Simulation summary

Q: What does DFT-PBEsol give for GeSi5N8 in Pm, #6 ((001) in-plane biaxial strain of +2%, no out-of-plane cell relaxation)?
A: The energy relative to the unstrained structure is 14.16 meV/atom and the average in-plane normal stress (+ tensile, − compressive) is 10.26 GPa.